Simulation summary

With scalar-relativistic LDA, we obtain for an isolated neutral Rh–Ta atom pair (vs. E_cm, classical scattering on the repulsive part of V(r), lowest state found) (remark: not checked against measurements) a transport cross section at 100 eV of 4.64 Å², a transport cross section at 300 eV of 3.19 Å², a transport cross section at 1000 eV of 1.92 Å² and a transport cross section at 3000 eV of 1.09 Å². With r²SCAN, we obtain for N on O's site in amorphous InGaZnO4 of low density (5.53 g/cm³) (at an O site originally bonded to Ga at 1.86 Å, Zn at 1.94 Å, In at 2.32 Å, In at 2.40 Å) (remark: a learned potential made the glass; not checked against measurements, and a related check on crystals missed; the RPA puts such levels lower in energy; one site in one model) a transition level ε(+/−) measured down from the CBM of 0.84 eV. Calculations on an N atom (bonded to 2 H and N, and to Ru of the surface) of intact adsorbed N2H4 on H/Ru(0001) (1 ML, fcc hollow) (coverage = 0.99/nm2) with r2SCAN ΔSCF on r2SCAN+rVV10 geometries yield a N 1s binding energy (referenced to the Fermi level, calibrated to one measured line) of 400.33 eV. Calculations on Al0.67Sc0.33N with 16.7% cation-site La doping in the layered-hexagonal (h-BN-type) phase, layers held planar (Al24Sc16La8N48 SQS supercell, one configuration, coherent with wurtzite (0001) at -3% biaxial strain) with r2SCAN+rVV10 yield a V per cation of 25.44 Å3, a ratio of the c to the a lattice parameter of 1.614 and an average biaxial film stress σ_f (compressive negative) of -14.0 GPa. With HISS, we obtain for N-doped amorphous In-Zn-O (one N_O, In:Zn = 1:5) (O site, d(O–Zn) = 1.94, 1.96, 1.96, 2.03 Å in the pristine structure) (remark: a learned potential made the glass; not checked against measurements, and a related check on crystals missed; one site in one model) an incorporation energy of ½N2 into the O vacancy (initial charge 0, final charge -1, Fermi energy at the CBM, negative if exothermic) of -0.17 eV and an incorporation energy of ½N2 into the O vacancy (initial charge +2, final charge -1, Fermi energy at the CBM, negative if exothermic) of -1.14 eV. Calculations on AlCl on Mo(110) with detailed balance with unit sticking on rev-vdW-DF2 (remark: this method missed its lab check on binding energies; some starts fell apart, so it may be short-lived) yield a log10(k_des/s⁻¹) at 200 °C of -12.5, a log10(k_des/s⁻¹) at 300 °C of -7.7 and a log10(k_des/s⁻¹) at 400 °C of -4.3. With transition-state theory on r2SCAN+rVV10, we obtain for tricarbonyl(trimethylenemethane)ruthenium adsorbed on a full inhibitor layer of N,N-dimethylaniline (bound by PhNMe2 → C8H10N* + ½ H2; 2.2 per nm²) on bare TiN(100) (1.78 nm² cell, gas at 10 Pa) (remark: not checked against measurements; its electronic state is in doubt; with estimated vibrations) a log10(equilibrium coverage) of the molecularly adsorbed species at 250 °C, as a fraction of sites and with reactions neglected of -8.8. Calculations on Sn substituting for Sc in ScAl7N8 (No. 8) (ordered alloy, under the most favorable growth conditions for the defect, Δμ_Sn = 0 eV and Δμ_Sc = -3.33 eV relative to the elemental phases) with r2SCAN with HSE06 band edges (remark: the host itself is unstable; the chemical potentials are unsure; not checked against measurements) yield an E_form at the VBM (q = +1) of -2.22 eV, an E_form at the VBM (q = -1) of 7.23 eV, an E_form at the VBM (q = -2) of 13.01 eV and a defect formation energy E^f for a mid-gap Fermi level of 0.45 eV. Calculations on an O-O dimer formed by self-trapped holes (peroxide, defect charge +2) in an amorphous oxide with cation ratio In:Ga:Zn = 2:1:3 (on atoms within a few Å of an O site at the top of the valence band, originally bonded to Zn at 2.00 Å, Zn at 2.00 Å, Zn at 2.05 Å, In at 2.14 Å, Fermi level at the conduction band minimum, against the perfect film) with HISS (remark: a learned potential made the glass; not checked against measurements, and a related check on crystals missed; one site in one model) yield a formation energy in charge state +2 of 3.83 eV. With r²SCAN, we obtain for substitutional Cu on W sites at the (103)[010] symmetric tilt grain boundary of C11b-WSi2 (substitutional for W in the GB plane, 1.00 nm² per solute) (remark: not checked against measurements) an E_seg relative to a substitutional site in bulk WSi2 (negative if bound) of 0.14 eV. Calculations on Sb substituting for N in β-Si3N4 (No. 176) (at the N site with 3 Si neighbors (average distance 1.74 Å), spin moment 0 μB in the -2 charge state and 1 μB in the -3 charge state) with HSE (remark: it has rearranged away from the named sites; one charge is never the lowest (negative U); such barriers missed their lab check, and real ones can be far lower) yield a classical electron trapping barrier from configuration-coordinate potential energy curves, defect charge -2 before capture of 0.05 eV and a nonradiative electron capture barrier in the Marcus approximation, charge state -2 before capture of 0.05 eV. Calculations on Mo substituting for Si in 4H-SiC (lowest-energy configuration for each charge state) with HSE (remark: not checked against measurements) yield a change in defect formation energy at -1.5% volumetric strain under hydrostatic deformation, charge state +2, Fermi level at the VBM of 111 meV, a change in defect formation energy at +1.5% volumetric strain under hydrostatic deformation, charge state +2, Fermi level at the VBM of -107 meV, an E_form(ε_biax = -2%) − E_form(ε_biax = 0), (001) plane, q = +2, E_F = E_V of 445 meV, an E_form(ε_biax = +2%) − E_form(ε_biax = 0), (001) plane, q = +2, E_F = E_V of -126 meV, a strain-induced shift in formation energy for the lowest-energy defect orientation, uniaxial stress along [100], -1% strain, q = +2, E_F = E_VBM of 190 meV and a strain-induced shift in formation energy for the lowest-energy defect orientation, uniaxial stress along [100], +1% strain, q = +2, E_F = E_VBM of 9 meV. With r²SCAN, we obtain for interstitial oxygen atom at a pure-edge Lomer dislocation in Si (No. 227) (Burgers vector 1/2⟨110⟩, line along ⟨110⟩, glide plane (001), core structure: 5/7 ring, one defect per 15.4 Å of line) (remark: the crystal between the cell's cores is strongly sheared) a nearest-neighbor distance of O in bulk, q = 0 of 1.61 Å, a Löwdin atomic charge on O in the bulk (q = 0) of -0.81 e and a relaxation volume Ω_rel in the bulk for charge state 0 of 12.3 Å3. Calculations on one Pd atom on free-standing monolayer 1H-WSe2 with two neighbouring empty Se columns with RPBE on r2SCAN+rVV10 geometries (remark: the same calculation in r2SCAN+rVV10 missed its lab check) yield an E_b at the lowest-energy site, relative to the free atom (positive = bound) of 3.15 eV, a transition-state energy relative to the isolated atom, for passage through the sheet of -1.30 eV, an energy of the lowest-energy site referenced to the adatom on the pristine sheet of -1.98 eV and a ΔE_TS for passing through the sheet (ref. adatom on pristine sheet) of -0.14 eV. With PBE0-D3(BJ)//ωB97X-D3(BJ), we obtain for gaseous ZnH(NMe2) (name: (dimethylamido)hydridozinc) (remark: not checked against measurements; the ion is at best metastable) an adiabatic EA of -0.15 eV and a VDE of the anion of 0.72 eV. Calculations on an N atom (in H3N2Ru; bonded to 2 H, N and Ru) of the adsorbed product of the step O-Ru(C5H5)* + N2H4 → O-Ru(NHNH2)* + CpH (earlier: RuCp2 binds at O-H and loses Cp as CpH) on OH-terminated α-cristobalite SiO2(101) bearing 4.9 single Si–OH groups per square nanometer (coverage = 0.61/nm2) with HSE06 ΔSCF on r2SCAN+rVV10 geometries (remark: not checked against measurements; the product may have lower forms) yield a N 1s core-level shift with respect to N bound to 2 H and another N in gaseous N2H4 of 1.42 eV. With BEEF-vdW on rescaled rev-vdW-DF2 geometries, we obtain for I in place of one Ni atom 4.4 Å below the Ni-terminated δ-Ni2Si(100) surface (axes b < a < c) (remark: the same calculation in rev-vdW-DF2 missed its lab check on pure metals; the clean slab may be magnetic; metastable, as a structure with a displaced host atom lies over 1 eV lower) a formation energy of substitutional I on the Ni site, with μ_I from gas-phase HI − ½ H2 and μ_Ni from ferromagnetic bulk Ni of 5.95 eV. Calculations on the gas-phase dissociative ionization e⁻ + InBr3(OMe2) → InBr2(OMe2) + Br⁺ + 2 e⁻ with B2GP-PLYP-D3(BJ)//ωB97X-D3(BJ) (remark: not checked against measurements) yield a thermodynamic energy threshold E_thr at 0 K of 15.10 eV. With HSE06 ΔSCF on r2SCAN geometries, we obtain for a Ga atom (with a share of the trapped electrons; neighbours O at 1.85, 1.88 and 1.98 Å; nearest metal Ga at 2.40 Å; 5.26 Å from the defect) at interstitial H (charge -1; as a hydroxyl; nearest metals Zn at 2.6 Å, In at 2.6 Å, In at 2.7 Å, Ga at 3.0 Å and Ga at 3.1 Å) in amorphous mixed oxide of indium, gallium and zinc in the atomic proportions 1:3:2 (remark: not checked against measurements; a learned potential made the glass; metals trap two of the electrons, and in HSE06 such forms are almost never as stable as charge +1; without the cell's charged background, about 0.2 eV higher per unit of positive charge) a Ga 2p chemical shift in binding energy, referenced to the average of all Ga sites in the defect-free film of -0.55 eV. With transition-state theory on optB88-vdW//r2SCAN+rVV10, we obtain for Mo(CO)6 adsorbed on a full inhibitor layer of butyl(dimethylamino)dimethylsilane (bound by SiMe2(nBu)(NMe2) + H* → SiC6H15* + C2H7N; 2.7 per nm²) on OH-terminated amorphous Al2O3 (7.2 OH nm⁻²) (cell footprint 1.11 nm², gas pressure set to 10 Pa) (remark: not checked against measurements; one patch of a glass that a learned potential made; the slab has a lower form; with estimated vibrations) a log10(equilibrium coverage) of the molecularly adsorbed species at 250 °C, as a fraction of sites and with reactions neglected of -7.1. Calculations on Ti substituting for Hf in monoclinic HfO2 (No. 14) (charge +1, spin 1/2, about C1 symmetry, nucleus: O with 1 Ti at 1.88 Å and 2 Hf at 2.16 to 2.21 Å, 2.6 Å from the atom with the most spin) with HSE yield a PAW-sphere p spin population of the atom of 0.074 electrons. Calculations on Si on Ga's site next to a vacancy of Ga in wurtzite GaN (P63mc) (charge -1, spin 1/2, about C1 symmetry) with HSE yield a total spin population on the Ga atoms of -0.01 electrons, a total spin population on the N atoms of 1.01 electrons and a total spin population on the Si atoms of 0.00 electrons. Calculations on off-center substitutional Cl at the Nb site in Nb (No. 229) with RPBE (remark: not checked against measurements) yield a formation energy relative to the most stable Cl site of 0.10 eV. Calculations on the gas-phase oxidative-addition TS for Co(CH2CHCH2)(CO)2 + H2 → CoH2(CH2CHCH2)(CO)2 (step 1 of 2 on the singlet surface) with ωB97X-D3(BJ) yield an imaginary frequency magnitude of 203 cm^-1 and an overall charge on the first reactant's atoms by Hirshfeld (stockholder) partitioning of -0.04 e. Calculations on a shorted capacitor of polar (Pca21) Hf0.5Zr0.5O2 (111) between Ru(0001) electrodes (6 cation planes thick, ordered alloy, hcp Ru strained to fit the film, abrupt single-domain model, polarization counted from cubic fluorite, with 1/2 O removed and 1/2 N added for each outermost cation at its top interface, polarized toward the top interface) with PBEsol on r2SCAN+rVV10 geometries (remark: not checked against measurements) yield an out-of-plane electric field E_film (negative if opposed to the polarization P) of -0.8 MV/cm. Calculations on the reaction Mg-O + H2O → Mg-OH + H-O of one molecule with one Mg-O bond in MgSiO3 glass (at the bond giving the lowest saddle point located) with PBE0-D3(BJ) on r2SCAN+rVV10 geometries (remark: barely checked against measurements; a learned potential made the glass; probably about 0.2 eV too low, to judge by coupled cluster on molecules; the search is unsure in glasses with a metal; the molecule may have easier ways to react; the attacked bond doesn't fully break; includes the molecule's move from another atom, where it may react more easily) yield an energy barrier relative to the most stable pre-reaction complex at the bond of 0.61 eV. Calculations on monoclinic ZrO2 (space group P21/c) in which aluminum substitutes for 12.5% of the cations, filling one by one consecutive cation layers normal to b of the polar phase, and 3.12% of the oxygen sites are left empty to compensate (no external stress, supercell composition Zr28Al4O62) with GGA-PBEsol (remark: not checked against measurements) yield a direction-averaged optical permittivity of 4.99. With r²SCAN, we obtain for Ga on Al's site at the threading edge (a-type) dislocation in AlN (P63mc) (Burgers vector 1/3⟨11-20⟩, line along [0001], glide plane (1-100), core structure: 4 ring, one defect per 10.0 Å of line) a nearest-neighbor distance of Ga in bulk, q = 0 of 1.94 Å, a Löwdin atomic charge on Ga in the bulk (q = 0) of 0.85 e and a relaxation volume Ω_rel in the bulk for charge state 0 of 1.9 Å3. With GGA-PBEsol, we obtain for monoclinic (P21/c) HfO2 with Y on 12.5% of the cation sites and Nb on 12.5% of the cation sites (stress-free, one quasi-random Hf24Y4Nb4O64 cell) (remark: not checked against measurements) an energy relative to the polar orthorhombic Pca2_1 phase of -41.0 meV per formula unit. With rev-vdW-DF2, we obtain for Ag in place of one Ni atom 4.0 Å below the Ni/Si-terminated NiSi(111) surface (axes b < a < c) a h_Ag above the clean-surface top atomic plane of -3.89 Å, an Ag off-centering distance of 0.08 Å, a r(Ag–nearest Si) of 2.43 Å, a r(Ag–nearest Ni) of 2.68 Å, a Bader charge on Ag of -0.49 e and a maximum relaxation distance of any host atom of 0.22 Å. Calculations on polar orthorhombic (Pca21) HfO2 with Nd on 6.25% of the cation sites and compensating vacancies on 1.56% of the O sites ((111) film at 0% biaxial strain, one quasi-random Hf30Nd2O63 cell, single domain, axis 1 the long one and 3 along the polarization as counted from fluorite) with GGA-PBEsol (remark: not checked against measurements) yield an elastic constant C44 of 85 GPa, an elastic constant C55 of 79 GPa and an elastic constant C66 of 115 GPa. With ωB97M-V//ωB97X-D3(BJ), we obtain for gaseous Co(C2Me2)(CO)(NO) (name: (2-butyne)(carbonyl)(nitrosyl)cobalt) (remark: spin-contaminated) an energy change on structural relaxation of the cation after vertical ionization of -0.38 eV and an energy of the optimised anion relative to the vertically formed anion of -0.21 eV.